* PtCr2WP in P4/mmm: DFT-HSE06 calculated E_g 0.00 eV
* carbon diselenide in P42/mnm, pressurized to 1.5 GPa: DFT (LDA) (remark: without LO-TO splitting) ω_max(Γ) 1299 cm-1